clean (010)-oriented α-MoO$_3$ slab, ligand transfer O* + WOF4 → O-WOF3* + F*, which hands F to a top Mo atom (originally bonded to 6 O), surface unit cell of 1.29 nm²
functional: r2SCAN+rVV10
remark: the slab may be too thin
fluorine-molybdenum distance in the transition-state geometry, for the bond that forms: 1.99 Å
tungsten-oxygen distance in the transition-state geometry, for the bond that forms: 1.96 Å
tungsten-fluorine distance in the transition-state geometry, for the bond that breaks: 2.55 Å
lower bound on the imaginary-mode wavenumber of the transition state: 78 cm^-1